First-principles data

Task: estimate the r²SCAN result for VGeO4 (P-421m, No. 113) (2 + 2 superlattice) (remark: doubtful).
Answer: hole effective mass (harmonic mean over directions) 3.823 m_e

Task: estimate the DFT-LDA result for Li2AgAuPd2O4 (Pmm2, No. 25) (2 + 2 superlattice) (remark: doubtful: the gap is so narrow that the bands may be inverted).
Answer: hole effective mass (harmonic mean over directions) 0.479 m_e

Q: What does GGA-PBEsol give for KLaHf2O6 (P4/mmm, No. 123) (remark: doubtful)?
A: The hole effective mass (harmonic mean over directions) is 1.557 m_e.

Task: estimate the r2SCAN+rVV10 result for InGa2N3 (Imm2).
Answer: hole effective mass (harmonic mean over directions) 0.246 m_e

Task: estimate the r²SCAN result for Mg2TlInH6 (P4/mmm, No. 123) (1 + 1 superlattice) (remark: doubtful: the gap is so narrow that the bands may be inverted).
Answer: hole effective mass (harmonic mean over directions) 0.256 m_e

Q: What does PBE+D3(BJ) give for SrCaH4 (P4/mmm, No. 123) (1 + 1 superlattice) (remark: doubtful: the gap is so narrow that the bands may be inverted)?
A: The hole effective mass (harmonic mean over directions) is 0.295 m_e.

Q: What does GLLB-SC give for cubic BTO (remark: doubtful)?
A: The hole effective mass (harmonic mean over directions) is 1.361 m_e.

Q: What does GGA-PBEsol give for Rb2NaAuO (P4/mmm) (remark: doubtful)?
A: The hole effective mass (harmonic mean over directions) is 1.304 m_e.

Task: estimate the r²SCAN result for Sr2Ca2As2O (Cmm2, No. 35) (2 + 2 superlattice).
Answer: hole effective mass (harmonic mean over directions) 0.410 m_e

Task: estimate the GGA-PBEsol result for MgZnSi2S6 (P1, No. 1) (2 + 2 superlattice) (remark: doubtful).
Answer: hole effective mass (harmonic mean over directions) 1.582 m_e

Q: What does PBEsol+SOC give for cubic barium zirconate (Pm-3m, No. 221) (remark: doubtful)?
A: The hole effective mass (harmonic mean over directions) is 1.230 m_e.

Task: estimate the r²SCAN result for InAl3As4 (Amm2, No. 38).
Answer: hole effective mass (harmonic mean over directions) 0.230 m_e

Task: estimate the GGA-PBE result for cubic STO (Pm-3m, No. 221) (remark: doubtful).
Answer: hole effective mass (harmonic mean over directions) 1.121 m_e

Task: estimate the GGA-PBEsol result for RbLiSe2 (P63/mmc, No. 194) (remark: doubtful).
Answer: hole effective mass (harmonic mean over directions) 0.913 m_e

Q: What does rSCAN give for Mo4S4Se3Te (Pm, No. 6)?
A: The hole effective mass (harmonic mean over directions) is 0.931 m_e.

Task: estimate the rev-vdW-DF2 result for Sn4SSeTe2 (Pm).
Answer: hole effective mass (harmonic mean over directions) 0.175 m_e

Q: What does DFT-LDA give for AlGaPAs (R3m, No. 160)?
A: The hole effective mass (harmonic mean over directions) is 0.201 m_e.

Q: What does GGA-PBEsol give for Cs2AgAuO2 (Amm2, No. 38) (2 + 2 superlattice)?
A: The hole effective mass (harmonic mean over directions) is 0.559 m_e.

Task: estimate the PBE+D3(BJ) result for BaSrCuO2Br (R-3m, No. 166) (2 + 2 superlattice) (remark: doubtful).
Answer: hole effective mass (harmonic mean over directions) 8.359 m_e

Task: estimate the GGA-PBEsol result for RbNaLi2Se4 (P-3m1) (2 + 2 superlattice).
Answer: hole effective mass (harmonic mean over directions) 0.881 m_e

Task: estimate the GGA-PBEsol result for gallium phosphate (I-4, No. 82) (remark: doubtful).
Answer: hole effective mass (harmonic mean over directions) 4.553 m_e

Q: What does GGA-PBE give for 3C-aluminum nitride (remark: doubtful)?
A: The hole effective mass (harmonic mean over directions) is 0.652 m_e.

Task: estimate the GGA-PBEsol result for NaAgAu2O2 (Cmme) (1 + 1 superlattice) (remark: doubtful).
Answer: hole effective mass (harmonic mean over directions) 0.660 m_e

Q: What does rSCAN give for LaTeF (P63mc, No. 186)?
A: The hole effective mass (harmonic mean over directions) is 0.903 m_e.